DFT results

| Formula | Space group | Functional | Remark | V/N [Å³ per atom] |
|---|---|---|---|---|
| CaScAu4 | P4/mmm | SevenNet-l3i5 (machine-learned potential) | - | 20.2 |
| Bi2 O1 Sr4 | I4/mmm | r2SCAN meta-GGA | - | 31.7 |
| Ir1 V8 | I4/mmm | r2SCAN meta-GGA | - | 13.2 |
| Br4 Cl2 Rb2 Te1 | I4/m | r²SCAN+D4 | doubtful | 33.2 |
| Al5 As2 N3 | C2 | r2SCAN meta-GGA | - | 14.3 |
| Ag2 Ce1 K2 S4 | C2/m | DFT (PBEsol) | - | 23.6 |
| Cd1 S2 Se1 Te3 Zn5 | Cm | r2SCAN meta-GGA | - | 25.4 |
| Cd3 S2 Te4 Zn3 | Pm | r2SCAN meta-GGA | - | 28.4 |
| Ag1 Se4 Te1 | P2/c | DFT (PBEsol) | - | 26.4 |
| Te2As2S | R-3m | DFT-LDA | - | 24.5 |
| In1 Pu2 Rh2 | P4/mbm | DFT-LDA | - | 19.5 |
| Hf2 N1 | P-3m1 | MACE-MPA-0 (machine-learned potential) | - | 15.6 |
| Pb4CdS5 | I4/m | HSE06 hybrid DFT | - | 25.4 |
| Co4 Mn1 Te6 | R-3 | DFT (PBEsol) | not the ground state | 18.6 |
| Ca5Zn4Ga | P4/mmm | PET-OMat-S (machine-learned potential) | - | 25.0 |
| Nb1 Re1 Se8 Sn2 | Cm | rev-vdW-DF2 | - | 23.7 |
| Fe1 Mn1 Ni3 Pd2 Pt1 | Pm | r2SCAN meta-GGA | - | 13.1 |
| PbHf3O7 | P21/m | r2SCAN meta-GGA | - | 14.4 |
| SbGaO2Se | P4mm | HSE06 hybrid DFT | - | 16.4 |
| Cu4 La4 O1 S7 | R3m | MACE-MPA-0 (machine-learned potential) | - | 27.1 |
| C5 Ta4 Zr1 | I4/mmm | PET-OMAD-S (machine-learned potential) | - | 11.2 |
| C3 N6 Sc2 | R32 | DFT (PBEsol) | - | 13.5 |
| Cu1 Sc2 Se1 | Cmcm | r2SCAN meta-GGA | - | 19.1 |
| Ag2 Br4 Zn1 | P-42m | BLYP+U | - | 34.7 |